Simulation summary

- dissociation of adsorbed SiH4 into adsorbed SiH3 and H on the Cl-covered, Si-terminated CoSi2(111) surface (9.9 Cl nm⁻²), periodic surface cell of 1.12 square nanometres: rev-vdW-DF2 (remark: this method missed its lab check on clean surfaces' barriers; the layer has a lower arrangement that the search missed; the surface itself rearranges; the layer rearranges into a higher form than its reference, and a lower one may exist; may include a further rebuilding of the surface) TS energy vs. gas-phase reactant 1.20 eV
- decomposition of surface-bound CH3CH2I to surface-bound CH3CHI and H on Ru(0001) with 9.8 coadsorbed O atoms per nm², periodic surface cell of 1.02 square nanometres: optB88-vdW//rev-vdW-DF2 (remark: the same calculation in rev-vdW-DF2 missed its lab check on clean surfaces' barriers; the layer rearranges into a higher form than its reference, and a lower one may exist; any barrier to entering the layer is left out) TS energy vs. gas-phase reactant 0.16 eV
- reaction IrF6* → IrF5* + F* on Si-terminated IrSi(011) (axes b < a < c) precovered with 7.6 Si per nm², periodic surface cell of 1.57 square nanometres: rev-vdW-DF2 (remark: this method missed its lab check on clean surfaces' barriers; the surface itself rearranges; further bonds break past the saddle) TS energy vs. gas-phase reactant -5.80 eV
- decomposition of surface-bound MoO2F2 to surface-bound MoO2F and F on Mo(110) with 14.3 coadsorbed Al atoms per nm², periodic surface cell of 1.12 square nanometres: RPBE//rev-vdW-DF2 TS energy vs. gas-phase reactant -1.81 eV, change in apparent activation energy relative to the clean surface, both measured from the gas phase 0.22 eV
- CH3OH* → CH3O* + H* on acac-precovered Ir(211) (1.6 acac/nm²), 1.82 nm² cell, acac: acetylacetonate: r2SCAN+rVV10//rev-vdW-DF2 (remark: the same calculation in rev-vdW-DF2 missed its lab check on clean surfaces' barriers; the layer has a lower arrangement that the search missed; the barrier may be too high, as the path starts above the reactants' lowest state; the search may have missed a lower arrangement of the layer; any barrier to entering the layer is left out) TS energy vs. gas-phase reactant -0.30 eV
- reaction Rh(acac)(cod)* → Rh(acac)* + cod* on Rh(111) precovered with 10.2 H per nm², 1.57 nm² cell, acac: acetylacetonate, cod: 1,5-cyclooctadiene: RPBE//rev-vdW-DF2 (remark: only an estimate, as no saddle converged) TS energy vs. gas-phase reactant 2.28 eV
- the reaction Ni(iPr-dad)2* → Ni(iPr-dad)* + iPr-dad* on Ni/Si-terminated NiSi(111) precovered with 1.3 N(CH3)2 per nm², 1.54 nm² cell, iPr-dad: 1,4-diisopropyl-1,4-diazabutadiene: optB88-vdW//rev-vdW-DF2 (remark: the same calculation in rev-vdW-DF2 missed its lab check on clean surfaces' barriers; the barrier may be too high, as the path starts above the reactants' lowest state; any barrier to entering the layer is left out; DFT didn't follow the whole path) TS energy vs. gas-phase reactant -1.19 eV
- the reaction SiHCl3* → SiCl3* + H* on Si-terminated Mo3Si(110) precovered with 8.9 C per nm², 1.35 nm² cell: RPBE//rev-vdW-DF2 (remark: the surface itself rearranges; may include a further rebuilding of the surface; any barrier to entering the layer is left out) TS energy vs. gas-phase reactant 0.97 eV
- reaction Rh(CH2CHCH2)(CO)2* → Rh(CH2CHCH2)(CO)* + CO* on Si-terminated MnP-type RhSi(011) (axes b < a < c) precovered with 7.6 CH3 per nm², periodic surface cell of 1.58 square nanometres: RPBE//rev-vdW-DF2 (remark: the barrier may be far too high, as the path may not begin at the reactant's lowest pose; the layer rearranges into a higher form than its reference, and a lower one may exist; the search may have missed a lower arrangement of the layer) TS energy vs. gas-phase reactant 3.31 eV
- the reaction SiH4* → SiH3* + H* on Si-terminated tetragonal WSi2(112) precovered with 7.2 Si per nm², 1.24 nm² cell: RPBE//rev-vdW-DF2 TS energy vs. gas-phase reactant 1.02 eV, change in apparent activation energy relative to the clean surface, both measured from the gas phase 0.33 eV
- SiHCl3* → SiCl3* + H* step on Si-terminated NbSi2(10-12) at a CH3O precoverage of 3.9 nm⁻², periodic surface cell of 1.53 square nanometres: r2SCAN+rVV10//rev-vdW-DF2 (remark: the same calculation in rev-vdW-DF2 missed its lab check on clean surfaces' barriers; the saddle is mainly another motion than the bond's breaking) TS energy vs. gas-phase reactant -0.23 eV
- the reaction ScBr3* → ScBr2* + Br* on Al/Sc-terminated Al3Sc(111) precovered with 16.4 Al per nm², 1.16 nm² cell: RPBE//rev-vdW-DF2 (remark: the barrier may be too high, as the path starts above the reactants' lowest state) TS energy vs. gas-phase reactant -0.91 eV, change in apparent activation energy relative to the clean surface, both measured from the gas phase 0.31 eV
- reaction Cu(dmap)2* → Cu(dmap)* + dmap* on Al-terminated θ-CuAl2(001) precovered with 2.7 C2H5 per nm², 1.83 nm² cell, dmap: 1-dimethylamino-2-propoxide: rev-vdW-DF2 (remark: this method missed its lab check on clean surfaces' barriers; the saddle has no imaginary mode on a rigid slab; the surface itself rearranges) TS energy vs. gas-phase reactant -4.71 eV